Calculated properties

r2SCAN gives the (Hf$_{Zr}$ + Ga$_{Zr}$) complex in monoclinic zirconia (defect charge of -1) (remark: such values missed their lab check) an initial-state O 1s core-level binding energy shift relative to the pristine crystal for an atom 3.0 Å from the defect center of -0.14 eV, an initial-state O 1s core-level binding energy shift relative to the pristine crystal for an atom 3.1 Å from the defect center of -0.36 eV, an O 1s binding energy shift from the defect-free crystal in the initial-state approximation, for one atom 3.3 Å from the defect centre (lower value of 2 site types at this distance) of -0.25 eV, an initial-state O 1s core-level binding energy shift relative to the pristine crystal for an atom 3.3 Å from the defect center (higher value of 2 inequivalent site types at that distance) of -0.14 eV, an initial-state O 1s core-level binding energy shift relative to the pristine crystal for an atom 3.7 Å from the defect center of -0.16 eV and an initial-state O 1s core-level binding energy shift relative to the pristine crystal for an atom 4.2 Å from the defect center of -0.73 eV.

r2SCAN predicts that the (Ti$_{Hf}$ + Mg$_{Hf}$) complex in HZO (space group #7) (polar orthorhombic phase, alternating Hf/Zr (001) layers, charge state -2) (remark: such values missed their lab check) has an initial-state O 1s core-level binding energy shift relative to the pristine crystal for an atom 4.1 Å from the defect center of -0.65 eV.

r2SCAN gives the (Sn$_{Hf}$ + C$_{O}$) complex in baddeleyite-type hafnium oxide (charge state +2, at the O site coordinated by 3 Hf at 2.04–2.14 Å) (remark: such values missed their lab check) an initial-state O 1s core-level binding energy shift relative to the pristine crystal for an atom 3.1 Å from the defect center (higher value of 2 inequivalent site types at that distance) of 0.59 eV, an initial-state O 1s core-level binding energy shift relative to the pristine crystal for an atom 3.2 Å from the defect center of 0.57 eV, an initial-state O 1s core-level binding energy shift relative to the pristine crystal for an atom 3.3 Å from the defect center of 0.49 eV, an O 1s binding energy shift from the defect-free crystal in the initial-state approximation, for one atom 3.6 Å from the defect centre (lower value of 2 site types at this distance) of 0.51 eV, an initial-state O 1s core-level binding energy shift relative to the pristine crystal for an atom 3.6 Å from the defect center (higher value of 2 inequivalent site types at that distance) of 0.83 eV and an initial-state O 1s core-level binding energy shift relative to the pristine crystal for an atom 5.4 Å from the defect center of 0.61 eV.